{"compound": "Sn6Ge8Si3C3", "space_group": "Pm, #6", "method": "RPBE", "remark": "doubtful: it includes the strain energy of another functional's geometry", "energy of mixing from Sn3Ge4Si3 and Sn3Ge4C3 in the R3m structure [meV/atom]": 40.12}